| Formula | Space group | System | Functional | Result | lab value |
|---|---|---|---|---|---|
| Ca2HfO4 | I4/mmm | - | HSE06 | density ρ 5.442 g/cm³; average nearest-neighbour interatomic distance 2.078 Å; length of lattice vector a 4.041 Å; lattice parameter c 12.06 Å; Ca-site bond length averaged over the 9 nearest neighbours 2.717 Å | - |
| Li2ZnTi3O8 | No. 198 | +1.6% isotropic strain within the (001) plane | r2SCAN | density ρ 3.950 g/cm³; average nearest-neighbour interatomic distance 1.922 Å; shortest Ti nearest-neighbour distance 1.857 Å; distance from titanium to the furthest atom in its first coordination sphere 2.095 Å; out-of-plane strain normal to (001) -1.701 % | unstrained Li2ZnTi3O8 (ordered spinel, P4332): density = 3.97 g/cm³ (X-ray density) |
| YCl3 | Pmmn | - | HSE06 | density ρ 2.538 g/cm³; average nearest-neighbour interatomic distance 2.655 Å; length of lattice vector a 3.602 Å; cell parameter along the b axis 7.250 Å; lattice parameter c 9.782 Å; Cl-site bond length averaged over the 10 nearest neighbours 3.545 Å | YCl3 (monoclinic, C2/m): density = 2.61 g/cm³ (298 K, X-ray density) |
| BaSrNiSbO6 | No. 216 | +2% isotropic strain within the (001) plane | r2SCAN | density ρ 6.509 g/cm³; average nearest-neighbour interatomic distance 2.145 Å; shortest Sr nearest-neighbour distance 2.813 Å; distance from strontium to the furthest atom in its first coordination sphere 2.860 Å; out-of-plane strain normal to (001) -1.376 % | - |
| Al4NAs2Sb | R3m | - | r2SCAN | density ρ 3.889 g/cm³; average nearest-neighbour interatomic distance 2.278 Å; length of lattice vector a 3.881 Å; lattice parameter c 38.65 Å; mean first-shell distance ⟨R⟩ for the Al site 2.395 Å | - |
| SnLaCuAsP | No. 8 | - | PBEsol | density ρ 6.256 g/cm³; average nearest-neighbour interatomic distance 2.572 Å; length of lattice vector a 7.620 Å; cell parameter along the b axis 13.92 Å; lattice parameter c 6.411 Å; angle between the a and c axes of the conventional cell 90.58 ° | - |
| HfTi5Sn4 | No. 83 | - | r2SCAN | density ρ 7.492 g/cm³; average nearest-neighbour interatomic distance 2.773 Å; length of lattice vector a 7.390 Å; lattice parameter c 3.623 Å; Sn-site bond length averaged over the 9 nearest neighbours 2.850 Å | - |
| GeSn8C | R3m | - | r2SCAN | density ρ 5.695 g/cm³; average nearest-neighbour interatomic distance 2.602 Å; length of lattice vector a 4.379 Å; lattice parameter c 54.48 Å; mean first-shell distance ⟨R⟩ for the Sn site 2.730 Å | - |
| CoCu2Ti4 | No. 166 | - | PBEsol | density ρ 6.218 g/cm³; average nearest-neighbour interatomic distance 2.576 Å; length of lattice vector a 2.864 Å; lattice parameter c 42.58 Å; Ti-site bond length averaged over the 12 nearest neighbours 2.749 Å | - |
| LaNiCd | No. 189 | - | r2SCAN | density ρ 7.787 g/cm³; average nearest-neighbour interatomic distance 2.864 Å; length of lattice vector a 7.549 Å; lattice parameter c 4.019 Å; Cd-site bond length averaged over the 12 nearest neighbours 3.137 Å | - |
| Rh | Fm-3m | +2% biaxial strain in the (110) plane | r2SCAN | density ρ 12.11 g/cm³; average nearest-neighbour interatomic distance 2.658 Å; shortest Rh nearest-neighbour distance 2.658 Å; distance from rhodium to the furthest atom in its first coordination sphere 2.740 Å; out-of-plane strain normal to (110) -1.068 % | unstrained Rh (Fm-3m): density = 12.41 g/cm³ (wrought metal) |
| MgHgZn2Te4 | No. 39 | - | HSE06 | density ρ 5.682 g/cm³; average nearest-neighbour interatomic distance 2.700 Å; length of lattice vector a 8.966 Å; cell parameter along the b axis 8.958 Å; lattice parameter c 12.61 Å | - |